Within transition-state theory on r2SCAN+rVV10, the reaction [C6H6N]* + Si2Cl6 → Cl* + [C6H6N]Si(SiCl3)Cl2 at a full inhibitor layer of aniline (bound by aniline → C6H6N* + ½ H2; 5.4 per nm²) on clean (111) surface of copper (1.48 nm² cell, gas at 10 Pa) (remark: not checked against measurements; a higher saddle may lie on the way; a surface atom is drawn up, over an unknown barrier; an inhibitor lifts off the surface, over an unknown barrier; an unconfirmed saddle; with estimated vibrations) is found to have an Arrhenius activation energy referenced to the adsorbed state at 400 °C of 1.96 eV, a log10 of the prefactor of the reaction from the adsorbed state in s⁻¹ at 400 °C of 13.0, a base-10 logarithm of the unimolecular rate constant from the adsorbed state in s⁻¹ at 400 °C of -1.6, a log kb (base 10, backward reaction, s⁻¹) at 400 °C of 1.2 and a lg of the reactive collision probability at the surface at 400 °C of -17.1.

Within RPBE//r2SCAN+rVV10, the reaction CoCp2 → C10H9Co* + H* (by C-H scission, with the H going to the surface's N; CoCp2 = bis(cyclopentadienyl)cobalt) on pristine (100) surface of TiN (1.16 nm² cell) (remark: not checked against measurements) is found to have an E(adsorbed products) − E(separated reactants) of 1.37 eV.

Within transition-state theory on rev-vdW-DF2//r2SCAN+rVV10, tricarbonyl(trimethylenemethane)ruthenium adsorbed on a full inhibitor layer of pyridine (bound by pyridine → pyridine*; 1.9 per nm²), less one molecule per cell, on disordered RuO2 layer on Ru(0001), with 3.8 OH per nm² (a model of ruthenium's native oxide) (1.57 nm² cell, gas at 10 Pa) (remark: not checked against measurements; its electronic state is in doubt; one patch of a glass that a learned potential made; with estimated vibrations) is found to have a log10 θeq of the intact molecule at 250 °C, neglecting reactions of -5.9.

The reaction Si-H* + MoOCl4 → Si-Cl* + MoHOCl3 on (110)-oriented silicon terminated with one hydrogen per topmost surface atom (1.25 nm² cell, gas at 10 Pa) was studied in transition-state theory on HSE06-D3(BJ)//r2SCAN+rVV10 (remark: r2SCAN+rVV10 missed its lab check on sticking probabilities; an electron probably moves on adsorption; its electronic state is in doubt; the path was followed in a higher electronic state; with estimated vibrations), where its log₁₀ of the net reaction rate per surface site (s⁻¹) at 150 °C, side reactions ignored equals -7.7, its log₁₀ of the net reaction rate per surface site (s⁻¹) at 250 °C, side reactions ignored equals -6.3, its log₁₀ of the net reaction rate per surface site (s⁻¹) at 350 °C, side reactions ignored equals -5.4 and its log₁₀ of the net reaction rate per surface site (s⁻¹) at 450 °C, side reactions ignored equals -4.7.

Tetrakis(dimethylamido)hafnium adsorbed on a full inhibitor layer of octylphosphonic acid (bound by OctPO3H2 + OH* → PC8H17O3* + H* + H2O; 5.0 per nm²), less one molecule per cell, on amorphous HfO2 with 6.7 OH/nm² (1.19 nm² cell, gas at 10 Pa) was studied in transition-state theory on optB88-vdW//r2SCAN+rVV10 (remark: not checked against measurements; one patch of a glass that a learned potential made; the reference layer relaxed to a lower form; with estimated vibrations), where its log10 θeq of the intact molecule at 250 °C, neglecting reactions equals -5.9.

Within optB88-vdW//r2SCAN+rVV10, the reaction HfCpCl3 → Hf(C5H5)Cl2* + Cl* (HfCpCl3 = trichloro(cyclopentadienyl)hafnium) at a full inhibitor layer of butanethiol (bound by BuSH → C4H9S* + ½ H2; 6.1 per nm²) on bare W(110) (1.48 nm² cell) (remark: not checked against measurements; from a constrained structure, not a true saddle; its electronic state is in doubt) is found to have a transition-state level, with the zero of energy at the separated reactants of 4.96 eV and an activation barrier from the adsorbed state of 5.40 eV.

The reaction HfCl4 → HfCl3* + Cl* at a full inhibitor layer of acetone (bound by acetone → C3H5O* + ½ H2; 4.4 per nm²) on clean (0001) surface of ruthenium (1.57 nm² cell, gas at 10 Pa) was studied in transition-state theory on rev-vdW-DF2//r2SCAN+rVV10 (remark: not checked against measurements; from a constrained structure, not a true saddle; the inhibitors move aside, over an unknown barrier; the top may be a constrained point on the way into the layer; with estimated vibrations), where its Arrhenius activation energy referenced to the adsorbed state at 250 °C equals 0.18 eV, its base-10 logarithm of the unimolecular rate constant from the adsorbed state in s⁻¹ at 250 °C equals 11.4, its log kb (base 10, backward reaction, s⁻¹) at 250 °C equals 6.4 and its log10 of the forward turnover frequency in s⁻¹ at 250 °C, neglecting the reverse reaction equals 2.6.

Bis(hexafluoroacetylacetonato)copper adsorbed on a full inhibitor layer of (dimethylamino)trimethylsilane (bound by SiMe3(NMe2) + H* → SiC3H9* + C2H7N; 0.7 per nm²) on methylated a-SiO2 (SiOCH model) with 2.8 Si-CH3 and 1.4 OH per nm² (1.45 nm² cell) was studied in r2SCAN+rVV10 (remark: not checked against measurements; crowded by its periodic images; one patch of a glass that a learned potential made; the slab may have a lower form), where its molecular adsorption energy (negative if bound) equals -1.03 eV.